Relaxed structures from a DFT study of the Sb vacancy at the Al core of the 30° Shockley partial in AlSb (F-43m)

They can include metastable forms and reference structures, such as a clean host or a free molecule. Learned potentials proposed many of the starting structures, and made any amorphous part.

The defect in the dipole's cell (Al288Sb287, charge +3), relaxed in r2SCAN:
575
Lattice="23.3494 -21.4254 1.0394 22.1577 21.4254 -0.9375 0 0 17.4789" pbc="T T T"
Sb 13.609 10.243 -0.406
Al 16.143 11.138 -0.292
Al 31.29 11.141 -0.322
Sb 16.168 13.841 -0.278
Sb 18.73 6.683 -0.218
Sb 26.306 6.671 -0.173
Al 21.258 7.561 -0.178
Al 28.816 7.561 -0.223
Sb 21.229 10.237 -0.2
Sb 28.787 10.229 -0.236
Al 23.754 11.121 -0.189
Sb 23.754 13.798 -0.156
Al 18.718 14.699 -0.183
Al 26.274 14.687 -0.183
Sb 23.868 3.106 -0.087
Al 18.801 4.009 -0.14
Al 26.377 4.001 -0.104
Sb 18.778 17.384 -0.093
Sb 26.299 17.362 -0.103
Al 21.329 18.286 -0.06
Al 24 0.436 0.046
Al 16.576 0.455 0.049
Sb 14.12 -0.49 0.137
Al 14.142 -3.17 0.3
Al 29.256 -3.121 0.267
Sb 31.9 -7.575 0.424
Sb 34.442 -3.933 0.435
Al 11.684 -6.866 0.502
Al 34.428 -6.646 0.529
Sb 11.712 -4.238 0.508
Sb 9.135 -7.632 0.644
Al 6.646 -3.154 0.769
Al 36.983 -3.076 0.892
Sb 6.696 -0.461 0.928
Al 4.25 0.487 1.037
Sb 44.884 -0.456 1.142
Al 42.398 0.476 1.221
Sb 4.614 3.141 1.318
Sb 37.088 -0.399 1.354
Al 7.184 4.007 1.393
Sb 7.24 6.686 1.495
Al 37.548 4.188 1.71
Sb 37.617 6.822 1.691
Al 9.792 7.536 1.701
Sb 12.442 3.07 1.824
Al 32.576 7.633 1.832
Sb 32.566 10.287 1.842
Al 12.339 11.152 1.756
Sb 35.065 3.304 1.855
Sb 14.912 6.678 1.863
Al 17.444 7.57 1.946
Sb 17.424 10.255 1.908
Sb 10.436 -0.672 1.995
Al 14.97 3.999 1.95
Al 30.14 4.015 2.037
Sb 22.526 6.672 2.016
Sb 30.089 6.686 1.954
Al 25.044 7.557 2.013
Sb 25.012 10.23 1.994
Al 19.96 11.129 1.977
Al 27.529 11.115 1.957
Sb 19.973 13.811 2.006
Sb 27.52 13.785 1.985
Al 22.505 14.697 2.034
Sb 20.077 3.114 2.068
Sb 27.645 3.109 2.085
Al 22.597 3.999 2.086
Sb 22.554 17.376 2.12
Al 25.083 18.281 2.105
Sb 25.298 -0.458 2.229
Sb 32.735 -0.451 2.156
Al 20.242 0.447 2.248
Al 27.801 0.44 2.203
Sb 17.736 -0.449 2.293
Al 12.822 0.444 2.254
Sb 20.418 -18.278 2.407
Al 22.946 -17.374 2.361
Sb 23.002 -14.702 2.445
Sb 22.927 -4.01 2.378
Al 17.878 -3.121 2.405
Al 25.445 -3.126 2.386
Al 17.984 -13.763 2.525
Al 25.533 -13.817 2.453
Sb 17.982 -11.104 2.541
Sb 25.549 -11.141 2.484
Al 28.081 -10.263 2.531
Al 20.502 -10.229 2.489
Sb 20.472 -7.561 2.468
Sb 28.068 -7.584 2.501
Al 22.992 -6.68 2.451
Sb 15.378 -4.029 2.499
Sb 30.553 -4.017 2.486
Al 33.068 -3.079 2.549
Al 15.42 -6.701 2.552
Al 30.597 -6.697 2.584
Al 10.399 -3.285 2.619
Sb 33.163 -11.19 2.688
Al 12.933 -10.282 2.681
Sb 12.921 -7.622 2.712
Sb 35.709 -7.57 2.736
Al 35 0.786 2.683
Al 7.874 -6.76 2.844
Al 38.252 -6.709 2.949
Sb 7.885 -4.096 2.904
Sb 38.321 -4.02 3.025
Al 8.161 0.453 2.998
Al 40.882 -3.135 3.142
Sb 3.071 -0.461 3.224
Al 0.585 0.468 3.285
Sb 41.133 -0.461 3.371
Al 38.651 0.445 3.483
Sb 8.503 3.077 3.562
Sb 38.808 3.131 3.776
Al 11.081 3.902 3.943
Sb 11.075 6.607 3.914
Al 36.352 7.657 3.897
Sb 33.824 6.839 4.025
Al 13.609 7.539 4.024
Sb 13.61 10.237 3.962
Al 33.85 4.208 4.057
Sb 18.722 6.677 4.147
Al 28.828 7.573 4.144
Sb 28.796 10.242 4.133
Al 16.147 11.123 4.086
Al 31.307 11.139 4.052
Sb 16.174 13.811 4.099
Sb 16.257 3.11 4.176
Sb 31.421 3.113 4.202
Al 18.791 4.001 4.231
Sb 26.318 6.674 4.197
Al 21.252 7.56 4.19
Sb 21.228 10.238 4.164
Al 23.754 11.125 4.179
Sb 23.763 13.804 4.208
Al 18.712 14.693 4.194
Al 26.287 14.695 4.184
Sb 23.874 3.11 4.282
Al 26.381 4.002 4.265
Sb 18.773 17.375 4.283
Sb 26.337 17.375 4.26
Al 21.313 18.282 4.318
Sb 29.015 -0.461 4.43
Sb 21.542 -0.449 4.423
Al 16.41 0.447 4.445
Al 24.045 0.442 4.41
Al 31.504 0.422 4.364
Sb 24.174 -18.285 4.538
Al 19.156 -17.369 4.604
Al 26.715 -17.382 4.551
Sb 26.786 -14.708 4.641
Al 21.744 -13.806 4.637
Sb 24.257 -7.576 4.644
Sb 19.151 -4.011 4.587
Sb 26.723 -4.024 4.591
Al 21.66 -3.119 4.554
Al 29.242 -3.124 4.634
Sb 13.881 -0.471 4.563
Sb 19.222 -14.698 4.681
Al 29.326 -13.829 4.709
Sb 21.754 -11.133 4.668
Sb 29.358 -11.146 4.728
Al 16.721 -10.234 4.739
Al 24.28 -10.249 4.665
Sb 16.698 -7.571 4.724
Al 19.211 -6.68 4.656
Al 26.784 -6.697 4.671
Al 14.099 -3.14 4.674
Sb 14.211 -11.125 4.845
Al 31.897 -10.265 4.847
Sb 31.909 -7.568 4.787
Sb 34.473 -3.92 4.773
Al 11.624 -6.694 4.88
Al 34.437 -6.631 4.881
Sb 11.59 -3.999 4.892
Sb 9.13 -7.62 5.016
Al 6.708 -3.16 5.133
Al 37.049 -3.115 5.212
Sb 6.968 -0.477 5.237
Al 35.094 0.738 5.286
Al 4.442 0.454 5.366
Sb 44.82 -0.461 5.542
Al 42.337 0.468 5.609
Sb 37.413 -0.481 5.658
Sb 4.642 3.124 5.677
Al 7.201 3.997 5.743
Sb 7.249 6.679 5.851
Al 37.597 4.113 5.975
Sb 37.634 6.765 6.039
Al 9.796 7.535 6.062
Al 12.339 11.152 6.12
Sb 12.4 3.041 6.216
Sb 35.119 3.248 6.173
Sb 14.899 6.655 6.236
Al 32.575 7.631 6.242
Sb 32.565 10.287 6.234
Al 14.946 3.971 6.329
Sb 30.086 6.688 6.326
Al 17.438 7.546 6.318
Sb 17.428 10.227 6.277
Al 19.96 11.116 6.346
Al 27.526 11.111 6.327
Sb 20.082 3.118 6.434
Al 30.141 4.017 6.365
Sb 22.526 6.674 6.383
Al 25.046 7.557 6.378
Sb 25.009 10.229 6.362
Sb 19.982 13.797 6.37
Sb 27.513 13.78 6.36
Al 22.511 14.692 6.4
Sb 32.955 -0.394 6.502
Sb 27.646 3.109 6.457
Al 22.601 4.001 6.454
Sb 22.568 17.371 6.479
Al 25.095 18.285 6.461
Sb 17.763 -0.453 6.596
Sb 25.284 -0.459 6.627
Al 20.262 0.45 6.58
Al 27.783 0.44 6.609
Al 22.921 -17.376 6.729
Sb 20.393 -18.285 6.767
Sb 22.993 -14.704 6.812
Al 25.523 -13.811 6.823
Sb 20.469 -7.567 6.844
Al 22.989 -6.684 6.824
Sb 15.379 -4.032 6.842
Sb 22.923 -4.013 6.754
Sb 30.579 -3.998 6.842
Al 17.88 -3.123 6.76
Al 25.44 -3.128 6.757
Al 12.666 0.423 6.805
Al 17.985 -13.782 6.879
Sb 17.982 -11.118 6.913
Sb 25.548 -11.136 6.852
Al 28.082 -10.256 6.901
Al 20.5 -10.236 6.859
Sb 28.076 -7.576 6.869
Al 15.425 -6.702 6.909
Al 30.608 -6.683 6.942
Al 33.098 -3.048 6.868
Al 12.928 -10.273 7.028
Sb 12.922 -7.618 7.014
Sb 33.164 -11.192 7.053
Sb 35.705 -7.571 7.097
Al 7.867 -6.77 7.224
Al 10.373 -3.284 7.194
Al 38.253 -6.731 7.316
Sb 7.861 -4.11 7.31
Sb 38.322 -4.044 7.395
Al 40.874 -3.141 7.514
Sb 3.121 -0.455 7.522
Al 0.631 0.467 7.597
Al 7.999 0.48 7.553
Sb 10.368 -0.667 7.808
Sb 41.074 -0.463 7.79
Al 38.598 0.512 7.841
Sb 8.464 3.106 7.952
Sb 38.799 3.167 8.142
Al 36.361 7.632 8.239
Al 11.057 3.915 8.324
Sb 11.064 6.615 8.286
Sb 13.609 10.233 8.327
Al 33.868 4.047 8.391
Sb 33.864 6.717 8.388
Al 13.604 7.536 8.393
Al 31.291 11.138 8.426
Sb 16.194 13.78 8.449
Sb 16.277 3.111 8.543
Sb 18.728 6.684 8.521
Al 28.818 7.559 8.516
Sb 21.227 10.238 8.538
Sb 28.787 10.228 8.505
Al 16.154 11.095 8.453
Sb 31.393 3.14 8.562
Al 18.799 4.01 8.599
Al 26.38 4.001 8.633
Sb 26.307 6.671 8.568
Al 21.257 7.562 8.56
Al 23.752 11.122 8.55
Sb 23.753 13.798 8.582
Al 18.729 14.676 8.558
Al 26.273 14.687 8.556
Sb 18.8 17.361 8.633
Sb 26.297 17.362 8.635
Al 31.631 0.488 8.657
Sb 23.871 3.108 8.654
Al 21.344 18.277 8.684
Sb 29.128 -0.452 8.777
Sb 21.494 -0.449 8.803
Al 24.004 0.438 8.789
Al 16.573 0.455 8.788
Sb 24.18 -18.287 8.892
Al 26.722 -17.387 8.905
Al 21.645 -3.119 8.925
Sb 14.118 -0.489 8.876
Al 19.163 -17.372 8.971
Sb 19.223 -14.702 9.048
Sb 26.787 -14.712 8.999
Al 21.744 -13.807 9.006
Sb 21.757 -11.135 9.037
Al 24.282 -10.248 9.035
Sb 24.264 -7.574 9.012
Al 19.196 -6.682 9.026
Al 26.79 -6.691 9.037
Sb 19.133 -4.01 8.959
Sb 26.734 -4.016 8.956
Al 14.14 -3.169 9.041
Al 29.256 -3.121 8.986
Al 29.331 -13.842 9.07
Sb 29.357 -11.156 9.094
Al 16.708 -10.242 9.104
Sb 16.681 -7.574 9.095
Sb 34.443 -3.934 9.127
Sb 14.192 -11.129 9.208
Al 31.895 -10.275 9.212
Sb 31.901 -7.576 9.153
Al 11.681 -6.865 9.248
Al 34.429 -6.649 9.243
Sb 11.71 -4.237 9.251
Sb 9.134 -7.634 9.388
Al 6.644 -3.153 9.508
Al 37.008 -3.156 9.549
Sb 6.693 -0.461 9.669
Al 4.247 0.486 9.778
Sb 44.914 -0.467 9.896
Al 42.43 0.455 9.93
Sb 37.205 -0.47 9.96
Sb 4.611 3.14 10.056
Al 7.182 4.004 10.132
Sb 7.237 6.683 10.232
Al 37.58 4.111 10.351
Sb 37.63 6.761 10.405
Al 9.79 7.529 10.438
Al 12.338 11.134 10.488
Sb 12.441 3.069 10.564
Sb 35.098 3.232 10.608
Sb 14.911 6.676 10.603
Al 32.586 7.613 10.569
Sb 32.57 10.272 10.586
Sb 10.434 -0.67 10.733
Al 14.969 3.998 10.69
Sb 30.093 6.683 10.695
Al 17.446 7.56 10.693
Sb 17.428 10.242 10.661
Sb 25.009 10.231 10.733
Al 19.963 11.12 10.721
Al 27.526 11.115 10.695
Sb 27.518 13.786 10.724
Sb 20.075 3.115 10.807
Sb 27.652 3.109 10.824
Al 22.594 4 10.824
Al 30.148 4.014 10.761
Sb 22.523 6.673 10.755
Al 25.041 7.558 10.75
Sb 19.98 13.802 10.751
Al 22.511 14.693 10.779
Al 25.09 18.281 10.848
Sb 32.807 -0.436 10.927
Al 27.819 0.441 10.937
Sb 22.563 17.372 10.866
Sb 17.732 -0.45 11.033
Sb 25.312 -0.457 10.971
Al 12.821 0.444 10.993
Al 20.238 0.447 10.986
Sb 20.414 -18.296 11.127
Al 22.942 -17.38 11.094
Sb 22.928 -4.012 11.117
Al 17.877 -3.121 11.144
Al 25.447 -3.127 11.123
Sb 22.997 -14.709 11.179
Al 17.985 -13.785 11.241
Al 25.529 -13.821 11.19
Sb 25.546 -11.145 11.221
Al 20.499 -10.238 11.223
Sb 20.471 -7.569 11.206
Sb 28.065 -7.586 11.238
Al 22.991 -6.683 11.188
Sb 15.376 -4.03 11.24
Sb 30.544 -4.02 11.213
Al 33.055 -3.09 11.221
Sb 17.98 -11.122 11.275
Al 28.079 -10.266 11.267
Al 15.419 -6.703 11.292
Al 30.595 -6.704 11.309
Al 35.187 0.667 11.318
Sb 33.159 -11.197 11.424
Al 12.934 -10.288 11.426
Al 10.397 -3.283 11.36
Sb 12.921 -7.627 11.456
Sb 35.703 -7.586 11.459
Al 7.871 -6.756 11.583
Sb 7.883 -4.094 11.643
Al 38.267 -6.798 11.663
Sb 38.36 -4.088 11.686
Al 8.161 0.455 11.737
Al 38.901 0.599 11.683
Al 40.922 -3.193 11.875
Sb 3.079 -0.462 11.974
Al 0.595 0.468 12.033
Sb 41.196 -0.515 12.142
Sb 8.503 3.079 12.301
Sb 38.818 3.127 12.498
Al 36.371 7.613 12.615
Al 11.081 3.902 12.683
Sb 11.074 6.607 12.654
Sb 13.609 10.237 12.702
Al 33.863 4.171 12.785
Sb 33.839 6.806 12.765
Al 13.609 7.537 12.764
Al 16.147 11.117 12.836
Al 31.304 11.141 12.784
Sb 16.256 3.11 12.916
Sb 31.419 3.12 12.946
Sb 18.722 6.675 12.894
Sb 26.314 6.674 12.933
Al 21.252 7.557 12.932
Al 28.823 7.574 12.879
Sb 21.229 10.235 12.909
Sb 28.793 10.242 12.87
Al 23.755 11.123 12.921
Sb 16.172 13.815 12.852
Al 18.72 14.678 12.939
Al 26.289 14.695 12.925
Sb 23.872 3.109 13.018
Al 18.79 3.998 12.973
Al 26.377 4.003 12.997
Sb 23.767 13.801 12.952
Sb 18.786 17.367 13.036
Sb 26.341 17.375 13.003
Al 24.038 0.441 13.141
Al 31.516 0.433 13.107
Al 21.327 18.284 13.063
Sb 21.537 -0.453 13.158
Sb 29.031 -0.465 13.174
Al 16.408 0.447 13.185
Sb 24.173 -18.284 13.275
Al 19.191 -17.369 13.327
Al 26.715 -17.384 13.29
Sb 19.15 -4.017 13.325
Sb 26.727 -4.024 13.331
Al 21.659 -3.123 13.292
Sb 13.879 -0.471 13.302
Sb 19.219 -14.7 13.411
Sb 26.782 -14.711 13.379
Al 21.748 -13.809 13.372
Al 29.323 -13.836 13.447
Sb 21.752 -11.137 13.406
Al 24.279 -10.251 13.403
Sb 24.257 -7.577 13.382
Al 19.209 -6.687 13.393
Al 26.785 -6.698 13.41
Al 14.098 -3.14 13.413
Al 29.249 -3.13 13.374
Sb 29.349 -11.154 13.467
Al 16.721 -10.246 13.471
Sb 16.697 -7.581 13.46
Sb 31.876 -7.594 13.526
Sb 34.356 -3.987 13.5
Sb 14.217 -11.161 13.579
Al 31.889 -10.29 13.586
Al 11.623 -6.693 13.619
Al 34.411 -6.719 13.619
Sb 11.589 -3.998 13.631
Sb 9.128 -7.618 13.753
Al 36.956 -3.688 13.855
Al 6.711 -3.158 13.874
Sb 6.974 -0.476 13.979
Al 34.899 0.786 13.958
Al 4.45 0.456 14.111
Sb 44.811 -0.455 14.292
Al 42.349 0.53 14.365
Sb 4.644 3.127 14.417
Al 7.203 3.998 14.483
Sb 7.25 6.681 14.591
Al 37.587 4.064 14.729
Sb 37.638 6.725 14.778
Al 9.798 7.535 14.803
Al 12.342 11.146 14.864
Sb 12.401 3.043 14.957
Sb 35.102 3.217 14.96
Sb 14.899 6.658 14.978
Al 32.569 7.637 14.965
Sb 17.425 10.236 15.028
Sb 32.564 10.29 14.961
Al 14.947 3.973 15.069
Al 30.127 4.024 15.108
Sb 22.527 6.672 15.123
Sb 30.082 6.692 15.061
Al 17.436 7.551 15.063
Al 25.045 7.556 15.117
Sb 25.01 10.228 15.102
Al 19.961 11.116 15.09
Al 27.527 11.111 15.066
Sb 19.982 13.798 15.12
Sb 27.514 13.779 15.1
Al 22.513 14.693 15.141
Sb 20.082 3.115 15.174
Sb 27.636 3.11 15.191
Al 22.6 4 15.193
Sb 22.57 17.373 15.225
Al 25.098 18.286 15.203
Sb 17.762 -0.456 15.333
Sb 32.939 -0.433 15.291
Al 20.26 0.447 15.318
Al 27.765 0.442 15.339
Sb 25.272 -0.463 15.356
Sb 20.398 -18.241 15.518
Al 22.943 -17.363 15.471
Sb 22.923 -4.016 15.492
Al 17.879 -3.125 15.498
Al 25.44 -3.131 15.497
Al 12.668 0.425 15.545
Sb 22.997 -14.694 15.553
Al 17.988 -13.791 15.616
Al 25.528 -13.807 15.563
Sb 17.976 -11.126 15.649
Sb 25.549 -11.133 15.592
Al 28.083 -10.257 15.643
Al 20.497 -10.241 15.597
Sb 20.467 -7.571 15.582
Sb 28.072 -7.577 15.611
Al 15.425 -6.706 15.645
Al 22.987 -6.687 15.562
Sb 15.379 -4.036 15.579
Sb 30.568 -4.007 15.592
Sb 12.924 -7.627 15.746
Al 30.604 -6.693 15.695
Al 33.094 -3.096 15.671
Sb 33.164 -11.191 15.796
Al 12.931 -10.284 15.755
Sb 35.697 -7.569 15.85
Al 10.374 -3.281 15.934
Al 7.867 -6.768 15.961
Al 38.234 -6.691 16.049
Sb 7.863 -4.109 16.05
Sb 38.275 -3.928 16.152
Al 40.874 -3.14 16.249
Sb 3.121 -0.454 16.262
Al 0.633 0.473 16.345
Al 8.004 0.482 16.294
Sb 10.371 -0.665 16.549
Sb 41.026 -0.447 16.493
Sb 8.466 3.109 16.692
Sb 38.827 3.336 16.971
Sb 11.067 6.619 17.028
Al 36.359 7.63 16.98
Al 11.06 3.919 17.065
Sb 33.848 6.75 17.115
Al 13.606 7.543 17.134
Al 38.803 0.745 17.239
Al 33.824 4.093 17.159
Sb 16.278 3.111 17.283
Sb 31.369 3.142 17.301
Al 31.571 0.49 17.423
Sb 21.491 -0.451 17.539
Sb 29.084 -0.456 17.504
Sb 24.184 -18.282 17.637
Al 26.727 -17.384 17.646
Al 19.22 -17.298 17.741
Sb 26.789 -14.709 17.74
Sb 19.132 -4.011 17.697
Sb 26.734 -4.015 17.699
Al 21.645 -3.121 17.663
Sb 19.239 -14.645 17.799
Al 21.765 -13.782 17.751
Al 29.333 -13.84 17.811
Sb 29.358 -11.154 17.836
Sb 21.765 -11.116 17.779
Al 16.709 -10.243 17.843
Al 24.29 -10.239 17.776
Sb 16.68 -7.575 17.833
Sb 24.265 -7.568 17.753
Al 19.196 -6.682 17.765
Al 26.791 -6.689 17.782
Sb 14.192 -11.131 17.938
Al 31.896 -10.273 17.957
